Task: estimate the r2SCAN meta-GGA result for the (112) surface of SrNiIn4 intermetallic (space group Cmcm, orthorhombic) (terminated by In over Ni).
Answer: isotropic surface stress f (tensile positive) 0.8 N/m

Q: What does r2SCAN meta-GGA give for P5 Se1 Y6(131) surface (space group C2/m, monoclinic) (terminated by P5 Se1 Y6 over P5 Se1 Y6)?
A: The isotropic surface stress f (tensile positive) is 1.5 N/m.

Task: estimate the r2SCAN+rVV10 result for Ag2 Mg1 Si1 Te4(001) surface (space group I-42m, tetragonal) (terminated by a half-occupied layer of Ag over 2 Te).
Answer: isotropic surface stress f (tensile positive) 0.1 N/m

Q: What does r2SCAN meta-GGA give for the (001) surface of TaRhP (tantalum rhodium phosphide) (space group Pnma, orthorhombic) (terminated by Rh over P)?
A: The isotropic surface stress f (tensile positive) is 4.0 N/m.